clean Ta(110) surface, C atom (in C10H8Mg; bonded to H and 2 C, and to 3 Ta of the surface) of reacted MgCp2 (split into C10H8Mg (on Ta) and 2 × H (on Ta)), adsorbed at an areal density of 0.81/nm²
functional: r2SCAN ΔSCF on r2SCAN+rVV10 geometries
remark: its lab check passed, but had no case like this; other products may be lower
core-level C 1s binding energy (from the Fermi level, calibrated to one measured line): 284.61 eV

hydroxylated α-Al₂O₃(0001) surface with 15.3 bridging OH groups per nm², C atom (in a molecule with no bond to the surface; bonded to 4 C) of intact adsorbed tBuCOOH, adsorbed at an areal density of 0.73/nm²
functional: r2SCAN ΔSCF on r2SCAN+rVV10 geometries
core-level C 1s binding energy (from the vacuum level of the adsorbate-free surface, calibrated to one measured line): 290.17 eV